Computed values

V2Cr2GaSe8(110) slab (space group Imm2), 10.1 Å slab by r2SCAN -> net moment 0.69 μB/atom